r²SCAN+rVV10 predicts that the (101) surface of tetragonal copper magnesium tin sulfide (Cu2MgSnS4) [I-4] has a γ_surf of 0.7 J m⁻².